{"formula": "−3.0% biaxially strained Si(001)-2×1 with H termination", "case": "neutral N atom on Si's site, lateral cell size 2.22 nm²", "xc": "rev-vdW-DF2//r2SCAN+rVV10", "remark": "r2SCAN+rVV10 missed its lab check", "segregation energy from the ninth atomic layer to the top atomic layer, with that site's H gone to the gas as ½ H2 (negative if favourable) [eV]": -1.34}